Fe3Al3Te4O4 (R3m) was studied in PET-OMat-S (machine-learned potential) (remark: without LO-TO splitting), where its highest optical phonon frequency at Γ equals 762 cm-1. Ca2TiSnO6 (I4/m, no. 87) was studied in MACE-MPA-0 (machine-learned potential) (remark: without LO-TO splitting), where its highest optical phonon frequency at Γ equals 770 cm-1.